Simulation summary

Formula	Space group	Functional	Result
La2MgWO6	P-1	r2SCAN+U	C24 -10.2 GPa; C25 -9.4 GPa; C26 -5.9 GPa; C34 -29.2 GPa; C35 -12.7 GPa; C36 2.2 GPa
AlNbO$_4$	C2/m	r²SCAN	C46 -8.2 GPa